TiTa2GaC2 (P6_3/mmc, no. 194), spin polarisation off
functional: PBE
atomic volume: 13.0 Å3/atom

Te2SO7 (Pmn2_1, no. 31)
functional: HSE06
calculated direct band gap: 4.98 eV

CuGaGe2N4 (Pc, no. 7)
functional: r2SCAN
mass density: 6.22 g/cc
formation energy with respect to competing phases: 65 meV/atom
cohesive energy E_c: 4.40 eV per atom

EuCd2 (Imma, no. 74)
functional: r2SCAN
bulk modulus B: 40 GPa